Relaxed structures from a DFT study of the reaction GeH4(g) + NH2* → NH(GeH3)* + H2(g) (exchange with a surface group; the two bonds swap partners) at a surface Ga atom on otherwise H-covered GaN(0001)

They can include metastable forms and reference structures, such as a clean host or a free molecule. Learned potentials proposed many of the starting structures, and made any amorphous part.

A slab (B3F9Ga48GeH23N49), relaxed in r2SCAN+rVV10 with the first 45 atoms held:
133
Lattice="11.0051 0 0 -5.5026 9.5307 0 0 0 27.5" pbc="T T F"
F 3.091 1.156 6
F 8.459 2.099 6
F -0.544 3.099 6
F -2.412 4.332 6
F 2.956 5.276 6
F 4.958 6.276 6
F 3.091 7.509 6
F -2.546 8.453 6
F -0.544 9.453 6
B 3.668 0 6.457
B -1.834 3.177 6.457
B 3.668 6.354 6.457
H 9.171 0 6.987
H 0.917 1.588 6.987
H 6.42 1.588 6.987
H 3.668 3.177 6.987
H 0.917 4.765 6.987
H 6.42 4.765 6.987
H -1.834 6.354 6.987
H -4.585 7.942 6.987
H 0.917 7.942 6.987
N 3.668 0 7.997
N 9.171 0 7.997
N 0.917 1.588 7.997
N 6.42 1.588 7.997
N -1.834 3.177 7.997
N 3.668 3.177 7.997
N 0.917 4.765 7.997
N 6.42 4.765 7.997
N -1.834 6.354 7.997
N 3.668 6.354 7.997
N -4.585 7.942 7.997
N 0.917 7.942 7.997
Ga 1.834 0 8.635
Ga 7.337 0 8.635
Ga -0.917 1.588 8.635
Ga 4.586 1.588 8.635
Ga 1.834 3.177 8.635
Ga 7.337 3.177 8.635
Ga -0.917 4.765 8.635
Ga 4.585 4.765 8.635
Ga -3.668 6.354 8.635
Ga 1.834 6.354 8.635
Ga -0.917 7.942 8.635
Ga 4.585 7.942 8.635
N 4.589 1.593 10.578
N 10.088 1.584 10.581
N 1.83 3.177 10.566
N 7.335 3.189 10.577
N -0.915 4.778 10.585
N 4.588 4.765 10.578
N -3.666 6.354 10.574
N 1.831 6.356 10.585
N -0.915 7.933 10.574
N 4.59 7.939 10.582
N -3.68 9.528 10.573
N 1.836 9.519 10.561
Ga 0.919 1.585 11.225
Ga 6.435 1.586 11.196
Ga -1.831 3.184 11.22
Ga 3.666 3.183 11.217
Ga 0.918 4.768 11.229
Ga 6.414 4.772 11.235
Ga -1.834 6.363 11.247
Ga 3.669 6.35 11.234
Ga -4.584 7.942 11.239
Ga 0.907 7.94 11.24
Ga -1.84 9.52 11.206
Ga 3.669 9.522 11.221
N 6.461 1.579 13.115
N -1.844 9.521 13.146
N 0.92 1.586 13.16
N -1.828 3.191 13.188
N 3.656 3.177 13.152
N 0.923 4.764 13.17
N 6.404 4.776 13.181
N 3.668 6.341 13.202
N -1.839 6.376 13.193
N -4.578 7.939 13.176
N 0.897 7.945 13.182
N 3.668 9.513 13.154
Ga 4.619 1.578 13.702
Ga 1.833 0.001 13.833
Ga 10.095 1.558 13.778
Ga 1.826 3.169 13.831
Ga 7.31 3.179 13.78
Ga 4.579 4.729 13.843
Ga -0.899 4.807 13.809
Ga 1.811 6.362 13.822
Ga 4.602 7.948 13.819
Ga 1.84 9.522 13.83
Ga 7.333 6.357 13.867
Ga -0.931 7.969 13.882
N 4.694 1.589 15.578
N 10.065 1.565 15.732
N 7.329 3.196 15.744
N 1.85 9.514 15.744
N 1.813 0.021 15.773
N 1.818 3.156 15.767
N -0.894 4.807 15.782
N 7.325 6.347 15.786
N 1.803 6.361 15.772
N 4.599 7.936 15.77
N -0.954 8.008 15.85
N 4.553 4.688 15.854
Ga -1.825 3.194 16.016
Ga 3.654 6.342 16.181
Ga 3.653 0.153 16.35
Ga 6.455 1.568 16.414
Ga 3.645 2.995 16.355
Ga 0.867 1.587 16.486
Ga 0.94 4.754 16.506
Ga 6.431 4.773 16.522
Ga -1.862 6.39 16.541
Ga -4.567 7.942 16.51
Ga 0.906 7.977 16.519
Ga 3.645 9.513 16.499
N 3.528 1.573 17.879
H 0.729 1.624 18.038
H 6.382 1.609 17.977
H 6.409 4.722 18.081
H 0.993 4.751 18.065
H -1.846 6.326 18.095
H 3.657 6.568 18.075
H -4.583 7.959 18.069
H 0.963 7.959 18.076
H 3.682 9.527 18.053
H 4.39 1.572 18.422
H 2.746 1.563 18.527
H 3.667 4.35 19.148
Ge 3.656 5.837 19.46
H 2.38 6.285 20.141
H 4.924 6.289 20.15

A slab (B3F9Ga48GeH23N49), relaxed in r2SCAN+rVV10 with the first 45 atoms held:
133
Lattice="11.0051 0 0 -5.5026 9.5307 0 0 0 27.5" pbc="T T F"
F 3.091 1.156 6
F 8.459 2.099 6
F -0.544 3.099 6
F -2.412 4.332 6
F 2.956 5.276 6
F 4.958 6.276 6
F 3.091 7.509 6
F -2.546 8.453 6
F -0.544 9.453 6
B 3.668 0 6.457
B -1.834 3.177 6.457
B 3.668 6.354 6.457
H 9.171 0 6.987
H 0.917 1.588 6.987
H 6.42 1.588 6.987
H 3.668 3.177 6.987
H 0.917 4.765 6.987
H 6.42 4.765 6.987
H -1.834 6.354 6.987
H -4.585 7.942 6.987
H 0.917 7.942 6.987
N 3.668 0 7.997
N 9.171 0 7.997
N 0.917 1.588 7.997
N 6.42 1.588 7.997
N -1.834 3.177 7.997
N 3.668 3.177 7.997
N 0.917 4.765 7.997
N 6.42 4.765 7.997
N -1.834 6.354 7.997
N 3.668 6.354 7.997
N -4.585 7.942 7.997
N 0.917 7.942 7.997
Ga 1.834 0 8.635
Ga 7.337 0 8.635
Ga -0.917 1.588 8.635
Ga 4.586 1.588 8.635
Ga 1.834 3.177 8.635
Ga 7.337 3.177 8.635
Ga -0.917 4.765 8.635
Ga 4.585 4.765 8.635
Ga -3.668 6.354 8.635
Ga 1.834 6.354 8.635
Ga -0.917 7.942 8.635
Ga 4.585 7.942 8.635
N 4.589 1.593 10.577
N 10.088 1.585 10.581
N 1.83 3.177 10.565
N 7.335 3.189 10.576
N -0.915 4.778 10.585
N 4.588 4.764 10.578
N -3.666 6.354 10.574
N 1.831 6.356 10.586
N -0.915 7.933 10.573
N 4.591 7.939 10.582
N -3.679 9.528 10.573
N 1.836 9.518 10.561
Ga 0.919 1.585 11.225
Ga 6.435 1.586 11.196
Ga -1.831 3.184 11.22
Ga 3.665 3.183 11.217
Ga 0.918 4.768 11.229
Ga 6.414 4.772 11.235
Ga -1.834 6.363 11.247
Ga 3.669 6.35 11.234
Ga -4.584 7.942 11.239
Ga 0.907 7.94 11.24
Ga -1.84 9.52 11.206
Ga 3.669 9.522 11.221
N 6.461 1.579 13.115
N -1.845 9.521 13.145
N 0.919 1.586 13.161
N -1.828 3.191 13.187
N 3.656 3.177 13.151
N 0.923 4.764 13.169
N 6.404 4.775 13.181
N 3.669 6.341 13.203
N -1.838 6.375 13.194
N -4.578 7.94 13.177
N 0.896 7.946 13.182
N 3.668 9.513 13.155
Ga 4.619 1.578 13.702
Ga 1.832 0.001 13.834
Ga 10.094 1.558 13.778
Ga 1.826 3.17 13.831
Ga 7.31 3.179 13.781
Ga 4.579 4.729 13.842
Ga -0.899 4.807 13.809
Ga 1.81 6.362 13.821
Ga 4.602 7.948 13.82
Ga 1.839 9.522 13.83
Ga 7.334 6.357 13.867
Ga -0.932 7.968 13.882
N 4.694 1.59 15.578
N 10.064 1.564 15.732
N 7.329 3.196 15.745
N 1.85 9.514 15.744
N 1.814 0.021 15.774
N 1.818 3.156 15.766
N -0.893 4.807 15.782
N 7.325 6.346 15.786
N 1.802 6.361 15.771
N 4.599 7.936 15.771
N 4.553 4.688 15.854
N -0.955 8.008 15.851
Ga -1.825 3.194 16.018
Ga 3.653 6.341 16.18
Ga 3.653 0.155 16.349
Ga 6.456 1.568 16.414
Ga 3.645 2.997 16.356
Ga 0.867 1.587 16.484
Ga 0.941 4.754 16.506
Ga 6.431 4.773 16.523
Ga -1.862 6.39 16.541
Ga -4.567 7.941 16.51
Ga 0.906 7.976 16.518
Ga 3.644 9.512 16.498
N 3.53 1.583 17.878
H 0.731 1.624 18.037
H 6.384 1.61 17.977
H 6.409 4.724 18.082
H 0.998 4.75 18.065
H -1.844 6.323 18.094
H 3.647 6.559 18.074
H -4.58 7.961 18.067
H 0.962 7.958 18.074
H 3.677 9.524 18.052
H 4.393 1.58 18.419
H 2.749 1.58 18.529
H 3.689 4.376 19.216
Ge 3.644 5.87 19.481
H 2.353 6.312 20.135
H 4.894 6.379 20.168

A slab (B3F9Ga48GeH23N49), relaxed in r2SCAN+rVV10 with the first 45 atoms held:
133
Lattice="11.0051 0 0 -5.5026 9.5307 0 0 0 27.5" pbc="T T F"
F 3.091 1.156 6
F 8.459 2.099 6
F -0.544 3.099 6
F -2.412 4.332 6
F 2.956 5.276 6
F 4.958 6.276 6
F 3.091 7.509 6
F -2.546 8.453 6
F -0.544 9.453 6
B 3.668 0 6.457
B -1.834 3.177 6.457
B 3.668 6.354 6.457
H 9.171 0 6.987
H 0.917 1.588 6.987
H 6.42 1.588 6.987
H 3.668 3.177 6.987
H 0.917 4.765 6.987
H 6.42 4.765 6.987
H -1.834 6.354 6.987
H -4.585 7.942 6.987
H 0.917 7.942 6.987
N 3.668 0 7.997
N 9.171 0 7.997
N 0.917 1.588 7.997
N 6.42 1.588 7.997
N -1.834 3.177 7.997
N 3.668 3.177 7.997
N 0.917 4.765 7.997
N 6.42 4.765 7.997
N -1.834 6.354 7.997
N 3.668 6.354 7.997
N -4.585 7.942 7.997
N 0.917 7.942 7.997
Ga 1.834 0 8.635
Ga 7.337 0 8.635
Ga -0.917 1.588 8.635
Ga 4.586 1.588 8.635
Ga 1.834 3.177 8.635
Ga 7.337 3.177 8.635
Ga -0.917 4.765 8.635
Ga 4.585 4.765 8.635
Ga -3.668 6.354 8.635
Ga 1.834 6.354 8.635
Ga -0.917 7.942 8.635
Ga 4.585 7.942 8.635
N 1.83 -0.001 10.581
N -0.914 1.584 10.58
N 4.586 1.593 10.581
N 1.835 3.178 10.567
N 7.332 3.177 10.58
N -0.915 4.77 10.58
N 4.588 4.761 10.577
N -3.669 6.355 10.566
N 1.829 6.354 10.577
N -0.914 7.94 10.58
N 4.588 7.946 10.577
N 1.834 9.529 10.566
Ga 3.668 0 11.225
Ga 0.919 1.59 11.225
Ga 6.42 1.586 11.223
Ga -1.834 3.177 11.221
Ga 3.668 3.179 11.229
Ga 0.919 4.766 11.228
Ga 6.419 4.767 11.225
Ga -1.836 6.355 11.224
Ga 3.668 6.354 11.221
Ga 0.919 7.941 11.229
Ga 6.417 7.941 11.228
Ga 3.668 9.528 11.227
N 3.668 0 13.192
N 0.922 1.594 13.163
N 6.423 1.581 13.16
N -1.834 3.176 13.186
N 3.662 3.182 13.167
N 0.923 4.763 13.164
N 6.421 4.773 13.16
N -1.842 6.357 13.16
N 3.667 6.354 13.173
N 0.924 7.943 13.166
N 6.417 7.936 13.164
N 3.662 9.526 13.163
Ga 4.599 1.614 13.8
Ga 10.101 1.561 13.798
Ga 7.307 3.178 13.795
Ga -0.903 4.792 13.796
Ga 4.594 4.76 13.813
Ga -3.67 6.355 13.849
Ga 1.825 6.352 13.822
Ga -0.9 7.918 13.805
Ga 4.589 7.95 13.819
Ga -3.698 9.527 13.804
Ga 1.832 3.179 13.851
Ga 1.835 9.528 13.85
N 1.81 -0.001 15.768
N -0.905 1.568 15.759
N 4.6 1.61 15.765
N 1.826 3.179 15.768
N 7.314 3.172 15.754
N -0.914 4.79 15.754
N 4.602 4.754 15.755
N 1.818 6.348 15.767
N -3.669 6.356 15.762
N -0.904 7.922 15.768
N 4.591 7.955 15.762
N 1.833 9.528 15.764
Ga 3.669 0.002 16.04
Ga -1.834 3.177 16.026
Ga 3.67 6.348 16.21
Ga 0.925 1.608 16.51
Ga 6.437 1.565 16.507
Ga 3.643 3.193 16.474
Ga 0.919 4.754 16.51
Ga 6.43 4.783 16.499
Ga -1.863 6.354 16.515
Ga 6.419 7.919 16.509
Ga 0.935 7.953 16.511
Ga 3.649 9.525 16.506
H 3.679 6.428 18.025
H 9.177 0.017 18.056
H 0.903 1.583 18.063
H 6.422 1.606 18.06
H 6.44 4.74 18.05
H 0.845 4.763 18.057
H -1.831 6.353 18.064
H 0.935 7.931 18.065
H 6.397 7.933 18.063
N 3.612 3.38 18.33
H 2.825 2.924 18.778
H 4.456 3.069 18.799
Ge 3.636 6.321 19.601
H 2.334 5.636 19.938
H 4.89 5.577 19.993
H 3.666 7.783 20.023

A slab (B3F9Ga48GeH21N49), relaxed in r2SCAN+rVV10 with the first 45 atoms held:
131
Lattice="11.0051 0 0 -5.5026 9.5307 0 0 0 27.5" pbc="T T F"
F 3.091 1.156 6
F 8.459 2.099 6
F -0.544 3.099 6
F -2.412 4.332 6
F 2.956 5.276 6
F 4.958 6.276 6
F 3.091 7.509 6
F -2.546 8.453 6
F -0.544 9.453 6
B 3.668 0 6.457
B -1.834 3.177 6.457
B 3.668 6.354 6.457
H 9.171 0 6.987
H 0.917 1.588 6.987
H 6.42 1.588 6.987
H 3.668 3.177 6.987
H 0.917 4.765 6.987
H 6.42 4.765 6.987
H -1.834 6.354 6.987
H -4.585 7.942 6.987
H 0.917 7.942 6.987
N 3.668 0 7.997
N 9.171 0 7.997
N 0.917 1.588 7.997
N 6.42 1.588 7.997
N -1.834 3.177 7.997
N 3.668 3.177 7.997
N 0.917 4.765 7.997
N 6.42 4.765 7.997
N -1.834 6.354 7.997
N 3.668 6.354 7.997
N -4.585 7.942 7.997
N 0.917 7.942 7.997
Ga 1.834 0 8.635
Ga 7.337 0 8.635
Ga -0.917 1.588 8.635
Ga 4.586 1.588 8.635
Ga 1.834 3.177 8.635
Ga 7.337 3.177 8.635
Ga -0.917 4.765 8.635
Ga 4.585 4.765 8.635
Ga -3.668 6.354 8.635
Ga 1.834 6.354 8.635
Ga -0.917 7.942 8.635
Ga 4.585 7.942 8.635
N 1.828 -0.001 10.576
N -0.914 1.585 10.58
N 4.587 1.593 10.577
N 1.834 3.177 10.567
N 7.332 3.178 10.58
N -0.915 4.771 10.581
N 4.587 4.762 10.581
N -3.667 6.355 10.568
N 1.83 6.354 10.582
N -0.914 7.937 10.575
N 4.589 7.944 10.581
N 1.833 9.528 10.565
Ga 0.92 1.587 11.228
Ga 6.42 1.586 11.222
Ga -1.834 3.179 11.221
Ga 3.668 3.176 11.227
Ga 0.918 4.764 11.225
Ga 6.42 4.769 11.226
Ga -1.834 6.358 11.231
Ga 3.668 6.354 11.226
Ga -4.583 7.943 11.23
Ga 0.913 7.942 11.23
Ga -1.835 9.528 11.217
Ga 3.667 9.529 11.222
N 0.925 1.591 13.165
N 6.424 1.58 13.155
N -1.834 3.18 13.186
N 3.663 3.174 13.165
N 0.921 4.76 13.163
N 6.42 4.774 13.165
N -1.839 6.362 13.168
N 3.668 6.354 13.195
N -4.578 7.941 13.166
N 0.912 7.947 13.166
N -1.836 9.527 13.165
N 3.663 9.527 13.157
Ga 1.83 0 13.823
Ga -0.903 1.563 13.791
Ga 4.593 1.587 13.8
Ga 1.833 3.176 13.848
Ga 7.307 3.175 13.793
Ga 4.597 4.74 13.804
Ga -0.904 4.796 13.802
Ga 1.802 6.357 13.807
Ga -0.916 7.94 13.831
Ga 4.604 7.967 13.804
Ga 1.834 9.527 13.843
Ga -3.666 6.358 13.854
N 4.606 1.595 15.729
N 10.09 1.567 15.748
N 1.823 0.004 15.764
N 1.833 3.178 15.769
N 7.314 3.182 15.754
N 4.595 4.747 15.781
N -0.904 4.789 15.762
N -3.669 6.356 15.769
N 1.807 6.352 15.769
N -0.913 7.936 15.778
N 4.6 7.963 15.767
N 1.838 9.524 15.753
Ga -1.833 3.18 16.026
Ga 3.663 6.36 16.046
Ga 3.673 0.012 16.25
Ga 3.653 3.156 16.442
Ga 9.142 0.001 16.512
Ga 0.915 1.598 16.487
Ga 6.432 1.565 16.48
Ga 0.926 4.746 16.529
Ga 6.442 4.789 16.507
Ga -1.851 6.363 16.518
Ga -4.566 7.935 16.514
Ga 0.92 7.966 16.516
H 3.693 0.236 18.045
H 0.871 1.601 18.035
H 6.454 1.577 18.033
H 9.178 0.011 18.061
H 6.416 4.739 18.063
H 0.888 4.776 18.074
H -1.836 6.349 18.069
H -4.578 7.958 18.066
H 0.923 7.955 18.067
N 3.766 3.041 18.332
H 4.652 3.459 18.612
Ge 3.64 1.45 19.179
H 2.294 1.156 19.806
H 4.832 1.128 20.068
